β-silicon nitride [P6_3/m], Pt at the Si position, charge -1, spin 1/2, about C1 symmetry, nucleus: Pt with 4 N at 1.97 to 2.12 Å, part of the defect and with the most spin by HSE06 (remark: transition-metal guests' couplings missed their lab check; the orbital term is left out, and may be large) → ¹⁹⁵Pt dipolar hyperfine constant A_dip (A_∥ = A_iso + 2A_dip) 304 MHz
InGaZnO4 (IGZO) [P2/m], Pt at the Ga position, Ga and Zn ordered in rows, charge +2, spin 1/2, about C1 symmetry, nucleus: Pt with 5 O at 1.85 to 2.03 Å, part of the defect and with the most spin by DD-PBE0 on HSE06 geometries (remark: transition-metal guests' couplings missed their lab check; the orbital term is left out, and may be large) → ¹⁹⁵Pt dipolar hyperfine constant A_dip (A_∥ = A_iso + 2A_dip) -256 MHz
zincite (zinc oxide), Pt at the Zn position, charge +1, spin 1/2, about Cs symmetry, nucleus: Pt with 5 O at 2.03 to 2.21 Å, part of the defect and with the most spin by DD-PBE0 on HSE06 geometries (remark: transition-metal guests' couplings missed their lab check; the orbital term is left out, and may be large) → ¹⁹⁵Pt dipolar hyperfine constant A_dip (A_∥ = A_iso + 2A_dip) 235 MHz
diamond cubic silicon [Fd-3m], interstitial O next to substitutional Pt, charge +1, spin 1/2, about Cs symmetry, nucleus: Pt with 4 Si at 2.33 to 2.37 Å, part of the defect and with the most spin by PBEsol on HSE06 geometries (remark: transition-metal guests' couplings missed their lab check; probably depends on the cell's size; the orbital term is left out, and may be large) → ¹⁹⁵Pt dipolar hyperfine constant A_dip (A_∥ = A_iso + 2A_dip) 127 MHz